Simulation summary

Task: estimate the ωB97X-D3(BJ) result for gaseous SiBr(NMe2)3⁻ (doublet, anion of: bromotris(dimethylamino)silane) (remark: the ion is at best metastable).
Answer: net Hirshfeld charge on the Si atom 0.33 e, net Hirshfeld charge on the Br atom -0.58 e, Hirshfeld fragment charge of each dimethylamide ligand -0.25 e, Hirshfeld Nα − Nβ for the Si atom 0.55, Hirshfeld Nα − Nβ for the Br atom 0.17 and lowest Hirshfeld group spin population among the N(CH3)2 ligands 0.08